{"formula": "a stack of HfO2 on Ga-terminated GaAs(001)", "case": "interface 1, the upper cation-terminated (001) face of GaAs against HfO2", "xc": "HISS", "remark": "one small model of the interface; the same calculation in HSE06 missed its lab check", "valence band offset, E_VBM(GaAs) − E_VBM(a-HfO2) [eV]": 2.60, "E_CBM(a-HfO2) − E_CBM(GaAs) [eV]": 2.13}
{"formula": "monoclinic HfO2", "sg": "P21/c", "case": "As on O's site, on the O site with 3 Hf neighbours at a mean 2.08 Å, net spin 1 μB at charge +2 and 0 μB at charge +1, in a metastable form at charge +1", "xc": "r2SCAN + one-dimensional multiphonon theory with HSE06 coupling", "remark": "it has rearranged away from the named sites; one charge is never the lowest (negative U); the host also self-traps holes; such values missed their lab check badly, and real capture can be far faster", "σ_p(T = 300 K) for direct multiphonon capture of a hole at a defect of charge +1 [cm²]": 1.3e-22}
{"formula": "reaction 3 RhCp(CO)2(g) + 4 SiH3N(CH3)2(g) → Rh3Si4(s) + 3 CpH(g) + 4 CH3NCH2(g) + 6 CO(g) + 13/2 H2(g)", "xc": "optB88-vdW//rev-vdW-DF2", "remark": "this method missed its lab check, putting depositions too far uphill", "ZPE-uncorrected reaction energy (electronic energies only) [eV]": 4.66, "free energy of reaction, ΔG_r, at 200 °C and a partial pressure of 1 bar for each gas [eV]": -4.07, "free energy of reaction, ΔG_r, at 300 °C and a partial pressure of 1 bar for each gas [eV]": -5.66, "free energy of reaction, ΔG_r, at 400 °C and a partial pressure of 1 bar for each gas [eV]": -7.25}
{"formula": "gas-phase reaction Zr(NMe2)3(OMe) → Zr(NMe2)3 + OMe", "xc": "ωB97M-V//PBE0-D3(BJ)", "remark": "not checked against measurements", "BDE_298 [kJ mol⁻¹]": 479.6, "reaction Gibbs free energy at 298 K and 1 bar [kJ mol⁻¹]": 434, "reaction Gibbs free energy at 500 K and 1 bar [kJ mol⁻¹]": 400, "reaction Gibbs free energy at 700 K and 1 bar [kJ mol⁻¹]": 365}
{"formula": "hafnium silicate", "sg": "I4_1/amd", "case": "vacancy–vacancy complex (V_O–V_O), charge -1, spin 1/2, about C1 symmetry, nucleus: O with 1 Si at 1.62 Å and 2 Hf at 2.23 to 2.27 Å, 2.27 Å from the atom with the most spin", "xc": "HSE06", "remark": "this charge is never the stable one", "a_iso(¹⁷O) [MHz]": -20.0, "¹⁷O dipolar hyperfine coupling T (A∥ = a_iso + 2T) [MHz]": -1.59, "C_Q(¹⁷O) [MHz]": 2.98, "quadrupole asymmetry parameter": 0.80, "net spin within the atom's Voronoi cell [electrons]": 0.024, "site-projected net spin of s character (PAW sphere) [electrons]": 0.002}
{"formula": "gas-phase dissociative electron attachment e⁻ + HfEtCl2 → HfCl2 + C2H5⁻", "xc": "B2GP-PLYP-D3(BJ)//ωB97X-D3(BJ)", "remark": "not checked against measurements; spin-contaminated", "0 K thermochemical threshold energy [eV]": 3.25}
{"formula": "the reaction CH3CNCH3* → CH3CNCH2* + H* on Ni/Si-terminated NiSi(111)", "xc": "RPBE//rev-vdW-DF2", "remark": "not checked against measurements", "ΔE of reaction with adsorbates at infinite separation [eV]": 0.37}
{"formula": "gaseous SnOI⁻", "case": "singlet, anion of: iodooxotin", "xc": "ωB97X-D3(BJ)", "Hirshfeld charge on Sn [e]": 0.10, "Hirshfeld charge on O [e]": -0.62, "Hirshfeld charge on I [e]": -0.48}
{"formula": "P42/nmc tetragonal Hf0.5Zr0.5O2, Ho on 6.25% of cation sites, compensating O vacancies on 1.56% of O sites", "case": "zero external stress, random alloy modelled by one Hf15Zr15Ho2O63 SQS", "xc": "HSE06", "remark": "not checked against measurements", "average high-frequency dielectric constant ε_∞": 4.55}
{"formula": "H/Si0.5Ge0.5(100)-(2×1) with two H per dimer (one on each atom)", "case": "gain peak (mostly the antisymmetric C-H stretch of CH3 bonded to Si) in the infrared difference spectrum (after less before, reacting groups only, field normal to the surface, 20 cm-1 line width) of the step Si-H* + SiMe3(NMe2) → Si-SiMe3* + HNMe2, cell area 1.2 nm²", "xc": "r2SCAN+rVV10", "remark": "one random arrangement of the alloy; the product may have lower forms", "harmonic vibrational wavenumber ν̃ [1/cm]": 3086}
{"formula": "wurtzite AlN with Mg on 16.7% of the cation sites and Ti on 16.7% of the cation sites", "case": "(0001) film at 0% biaxial strain, one quasi-random Al32Mg8Ti8N48 cell", "xc": "LDA", "remark": "the same calculation in r2SCAN+rVV10 missed its lab check", "square of the thickness-mode electromechanical coupling factor k_t [%]": 14.4}
{"formula": "bare Cu(111)", "case": "reaction Ru(tmm)(CO)3 → Ru(tmm)(CO)2* + CO* (Ru(tmm)(CO)3 = tricarbonyl(trimethylenemethane)ruthenium) at a full inhibitor layer of 1-hexyne (bound by BuCCH → C6H9* + ½ H2; 6.1 per nm²), less one molecule per cell,, 1.48 nm² cell, gas at 10 Pa", "xc": "transition-state theory on r2SCAN+rVV10", "remark": "not checked against measurements; from a constrained structure, not a true saddle; the inhibitors move aside, over an unknown barrier; the product can fall back, so it assumes a further step that takes 1 s; the top may be a constrained point on the way into the layer; with estimated vibrations", "base-10 logarithm of the per-site net rate in s⁻¹ at 150 °C, assuming no competing reactions": -16.2, "base-10 logarithm of the per-site net rate in s⁻¹ at 250 °C, assuming no competing reactions": -14.0, "base-10 logarithm of the per-site net rate in s⁻¹ at 350 °C, assuming no competing reactions": -13.7}